First-principles data

[r2SCAN meta-GGA] InP [#216], Cu on In's site at the P core of the 90° Shockley partial, Burgers vector 1/6⟨112⟩, line along ⟨110⟩, glide plane (111), core structure: glide set, with the double-period reconstruction, one defect per 16.7 Å of line (remark: not checked against measurements): transition level above the bulk valence band (0/-1, in the bulk) = 0.20 eV, transition level above the bulk valence band (-1/-2, in the bulk) = 0.51 eV
[r2SCAN meta-GGA] GaAs [#216], Be on Ga's site at the Ga core of the Frank partial of vacancy type, Burgers vector 1/3⟨111⟩, line along ⟨110⟩, fault plane (111), lowest core structure found, one defect per 16.0 Å of line (remark: not checked against measurements; includes the potential of a charged line, which depends on the cell): transition level above the bulk valence band (+1/-1, at the core) = 0.22 eV
[r2SCAN meta-GGA] AlN [P63mc], S on N's site at the threading edge (a-type) dislocation, Burgers vector 1/3⟨11-20⟩, line along [0001], glide plane (1-100), core structure: 4 ring, one defect per 10.0 Å of line (remark: not checked against measurements): transition level above the bulk valence band (+1/0, at the core) = 2.71 eV
[r2SCAN meta-GGA] C [#227], Si on C's site at the 30° Shockley partial, Burgers vector 1/6⟨112⟩, line along ⟨110⟩, glide plane (111), core structure: glide set, with its core atoms paired along the line, one defect per 10.1 Å of line (remark: not checked against measurements): transition level above the bulk valence band (0/-1, at the core) = 3.18 eV, transition level above the bulk valence band (-1/-2, at the core) = 3.44 eV
[r2SCAN meta-GGA] SiC [P63mc], Mo on Si's site at the C core of the basal 90° Shockley partial, 4H polytype, Burgers vector 1/3⟨1-100⟩, line along ⟨11-20⟩, glide plane (0001), core structure: glide set, with the double-period reconstruction, one defect per 12.3 Å of line (remark: not checked against measurements; an electronic state is unsure): transition level above the bulk valence band (0/-1, at the core) = 1.58 eV, transition level above the bulk valence band (+2/+1, in the bulk) = 0.33 eV, transition level above the bulk valence band (+1/0, in the bulk) = 0.88 eV
[HSE06 on r2SCAN geometries] AlAs [#216], Mn on Al's site at the As core of the perfect 60° dislocation, Burgers vector 1/2⟨110⟩, line along ⟨110⟩, glide plane (111), core structure: glide set, with a 5/7 ring and a single period, one defect per 16.1 Å of line (remark: not checked against measurements; includes the potential of a charged line, which depends on the cell): transition level above the bulk valence band (+1/-1, at the core) = 1.06 eV
[r2SCAN meta-GGA] AlSb [#216], Mg on Al's site at the Al core of the 30° Shockley partial, Burgers vector 1/6⟨112⟩, line along ⟨110⟩, glide plane (111), core structure: glide set, with its core atoms paired along the line, one defect per 17.5 Å of line (remark: not checked against measurements; includes the potential of a charged line, which depends on the cell): transition level above the bulk valence band (+1/-1, at the core) = 0.47 eV
[HSE06 on r2SCAN geometries] Si [#227], S on Si's site at the Lomer edge dislocation, Burgers vector 1/2⟨110⟩, line along ⟨110⟩, glide plane (001), core structure: 5/7 ring, one defect per 15.4 Å of line (remark: not checked against measurements; the crystal between the cell's cores is strongly sheared): transition level above the bulk valence band (+2/+1, at the core) = 0.53 eV, transition level above the bulk valence band (+1/0, at the core) = 0.62 eV, transition level above the bulk valence band (+2/+1, in the bulk) = 0.55 eV, transition level above the bulk valence band (+1/0, in the bulk) = 0.92 eV
[r2SCAN meta-GGA] GaN [#186], Li on Ga's site at the perfect basal screw dislocation, Burgers vector 1/3⟨11-20⟩, line along ⟨11-20⟩, core structure: shuffle set, in the middle of a six-membered ring, one defect per 12.7 Å of line (remark: not checked against measurements): transition level above the bulk valence band (0/-1, at the core) = 0.51 eV, transition level above the bulk valence band (-1/-2, at the core) = 1.10 eV, transition level above the bulk valence band (0/-1, in the bulk) = 0.25 eV, transition level above the bulk valence band (-1/-2, in the bulk) = 0.72 eV